Calculated properties

Task: estimate the GW (G₀W₀@PBE) result for Pb2TiSrO6 [No. 99].
Answer: calculated band gap 1.29 eV

Q: What does MS2 give for CrSi [No. 198]?
A: The calculated band gap is 0.00 eV.
When it is measured, the band gap is 0 eV (metallic, no gap).

Task: estimate the rVV10 result for C2N4O4S3 [C2/c] (at 3 GPa).
Answer: calculated band gap 1.36 eV

Q: What does HSE06 give for Pt3S5Se [No. 146]?
A: The calculated band gap is 1.05 eV.

Q: What does M06-SX give for Zn4Mg2Se4TeS [No. 8]?
A: The calculated band gap is 2.72 eV.

Task: estimate the vdW-DF2 result for bcc Sn [Im-3m] (at 4.5 GPa).
Answer: calculated band gap 0.00 eV
Experimentally, Sn (α, Fd-3m) at ambient pressure has a band gap of 0.0 eV (0 K).

Task: estimate the r2SCAN result for ZrK2Br5Cl [No. 107].
Answer: calculated band gap 3.05 eV

Q: What does HSE06 give for AgBiSiSe4 [P1] (remark: doubtful: the cells may differ in a second way, such as a distortion that only some of them made, so their differences needn't come from the stated change)?
A: The calculated band gap is 1.51 eV.

Q: What does evGW@r2SCAN give for CS2 [Pbcn] (at 6 GPa)?
A: The calculated band gap is 3.77 eV.

Q: What does r2SCAN give for BeK4AsP [No. 160]?
A: The calculated band gap is 1.42 eV.

Q: What does HSE06 give for Cu2CdGeSe2Te2 [C2] (-2.4% biaxial strain in the (010) plane)?
A: The calculated band gap is 0.81 eV.

Q: What does HSE06 give for YB6 [Pm-3m] (-1% biaxial strain in the (110) plane)?
A: The calculated band gap is 0.00 eV.

Task: estimate the HSE06 result for WCo4Al [F-43m].
Answer: calculated band gap 0.00 eV

Q: What does PBEsol give for PtZrGe4 [No. 10]?
A: The calculated band gap is 0.00 eV.

Task: estimate the HISS result for C6H10S2 [No. 14] (+1.5% biaxial strain in the (001) plane).
Answer: calculated band gap 5.38 eV

Task: estimate the WC result for PtMo3B4 [No. 47] (+1% uniaxial strain along [100]).
Answer: calculated band gap 0.00 eV